Computed values

KInCl4 (I4_1/a) by DFT (r2SCAN) -> frequency of the highest optical mode at q = 0 neglecting LO–TO splitting 317 1/cm, phonon frequency ω of the strongest Raman-active mode with 120 < ω < 400 cm⁻¹ 303 1/cm, Raman efficiency of the most intense line between 120 and 400 cm⁻¹ 193.9 10⁻⁹ per cm and steradian, combined scattering efficiency of all Raman peaks from 120 to 400 cm⁻¹ (longitudinal optical phonons omitted) 305.0 10⁻⁹ per cm and steradian, integrated intensity of the strongest Raman peak between 120 and 400 cm⁻¹ relative to the whole spectrum 43 %
ZrNiH3 (Cmcm) by DFT (r2SCAN) -> frequency of the highest optical mode at q = 0 neglecting LO–TO splitting 1373 1/cm, wavenumber of the softest optical phonon 99 1/cm, frequency of H vibrating in phase with its periodic images 1100 1/cm
RbSO3Br (P-3m1) by DFT (r2SCAN) -> frequency of the highest optical mode at q = 0 neglecting LO–TO splitting 1258 1/cm
LiYFeH6 (F-43m) by DFT (r2SCAN) -> frequency of the highest optical mode at q = 0 neglecting LO–TO splitting 1829 1/cm, wavenumber of the softest optical phonon 210 1/cm, frequency of H vibrating in phase with its periodic images 1234 1/cm
KBa(N3)2F (I4/mcm) by r2SCAN+rVV10 -> frequency of the highest optical mode at q = 0 neglecting LO–TO splitting 2142 1/cm
KB6 (Pm-3m) by DFT (r2SCAN) -> frequency of the highest optical mode at q = 0 neglecting LO–TO splitting 1224 1/cm, wavenumber of the softest optical phonon 219 1/cm, r.m.s. frequency √⟨ω²⟩ of the vibrational modes 641 1/cm
fluorite-type HoH2 by DFT (r2SCAN) -> frequency of the highest optical mode at q = 0 neglecting LO–TO splitting 1162 1/cm, wavenumber of the softest optical phonon 928 1/cm, frequency of H vibrating in phase with its periodic images 1049 1/cm
CsGe2F7 (P2) by r2SCAN+rVV10 -> frequency of the highest optical mode at q = 0 neglecting LO–TO splitting 700 1/cm, phonon frequency ω of the strongest Raman-active mode with 120 < ω < 400 cm⁻¹ 157 1/cm, Raman efficiency of the most intense line between 120 and 400 cm⁻¹ 52.4 10⁻⁹ per cm and steradian, combined scattering efficiency of all Raman peaks from 120 to 400 cm⁻¹ (longitudinal optical phonons omitted) 155.1 10⁻⁹ per cm and steradian, integrated intensity of the strongest Raman peak between 120 and 400 cm⁻¹ relative to the whole spectrum 22 %